Computed values

We ran HSE06 hybrid DFT on Ta on the Ga site (Ta<sub>Ga</sub>) in alpha-Ga<sub>2</sub>O<sub>3</sub> (in the q = +2 charge state) and found that its separation between the tantalum atom and each of its 3 nearest oxygen atoms is 1.91 Å, its Ta–O stretching force constant for the 3 nearest O neighbors is 16.1 eV/Å², its distance from Ta to each of its 4th through 6th closest O neighbors is 2.06 Å and its radial spring constant between tantalum and the 4th to 6th closest oxygen atoms is 5.2 eV/Å².